First-principles data

r2SCAN+rVV10 with HSE06 band edges run on GeInS₃ (space group P3̄1m, No. 162), N_S center finished: emission linewidth at room temperature for hole capture by the -1 charge state = 0.38 eV
r2SCAN with HSE06 band edges run on SrTe3O8 (space group P42/m), N on O's site, site 4j at 0.32 0.95 0 (remark: further charges may be stable) finished: full width at half maximum of the emission band at room temperature for electron capture at charge 0 = 0.66 eV
r2SCAN with HSE06 band edges run on layered hexagonal MgMoN₂, V_N center finished: emission linewidth at room temperature for hole capture by the -1 charge state = 0.26 eV
r2SCAN+rVV10 with HSE06 band edges run on AgGaMg₂Te₄ (space group I4̄2m, No. 121), Ni_Mg center finished: emission linewidth at room temperature for hole capture by the -1 charge state = 0.20 eV
r2SCAN+rVV10 with HSE06 band edges run on AgAl₃As₂Te₂ (space group P4̄m2, No. 115), V_Te center (remark: further charges may be stable) finished: full width at half maximum of the emission band at room temperature for electron capture at charge 0 = 0.25 eV
DFT-HSE06 run on YAG (Al₅O₁₂Y₃) (space group Ia3̄d, No. 230), Zr_Y center finished: emission linewidth at room temperature for hole capture by the 0 charge state = 0.68 eV
r2SCAN with HSE06 band edges run on ringwoodite (Mg₂O₄Si), Li_Mg center (remark: further charges may be stable) finished: full width at half maximum of the emission band at room temperature for electron capture at charge 0 = 0.82 eV
r2SCAN with HSE06 band edges run on Ga₂GeO₅ (space group Cmcm, No. 63), Al_Ge center (remark: further charges may be stable) finished: full width at half maximum of the emission band at room temperature for electron capture at charge 0 = 0.75 eV
DD-RSH-CAM run on In₆O₁₂W (space group R3̄, No. 148), V_O center, 18f (0.02, 0.18, 0.88) (remark: further charges may be stable) finished: emission linewidth at room temperature for hole capture by the +1 charge state = 0.75 eV
r2SCAN with HSE06 band edges run on GeMg₆O₈ (space group Fm3̄m, No. 225), Al_Ge center (remark: further charges may be stable) finished: full width at half maximum of the emission band at room temperature for electron capture at charge 0 = 0.80 eV
r2SCAN+rVV10 with HSE06 band edges run on O₄Sn₃ (space group P2₁/c, No. 14), Cl_O center, 4e Wyckoff site, (x, y, z) = (0.23, 0.68, 0.5) finished: emission linewidth at room temperature for hole capture by the 0 charge state = 0.39 eV
r2SCAN with HSE06 band edges run on MgO₆Sr₂Te (space group C2/m, No. 12), F_O center, 8j, frac. coords. 0.02 0.26 0.28 (remark: further charges may be stable) finished: emission linewidth at room temperature for hole capture by the -1 charge state = 0.76 eV
r2SCAN+rVV10 with HSE06 band edges run on orthorhombic As₂Si, O_As center, 4g site at (0.17, 0.29, 0) finished: emission linewidth at room temperature for hole capture by the -1 charge state = 0.30 eV
DFT-HSE06 run on α-quartz O₂Si (space group P3₂21, No. 154), N_O center finished: full width at half maximum of the emission band at room temperature for electron capture at charge 0 = 0.91 eV
DFT-HSE06 run on gamma-Ca₂O₄Si, N_O center, 4c lattice site at (0.41, 0.25, 0.25) in reduced coordinates finished: full width at half maximum of the emission band at room temperature for electron capture at charge 0 = 0.75 eV
r2SCAN with HSE06 band edges run on perovskite CaO₃Sn, N_O center, crystallographic site 8d, x/a = 0.2, y/b = 0.55, z/c = 0.7 finished: emission linewidth at room temperature for hole capture by the -1 charge state = 0.62 eV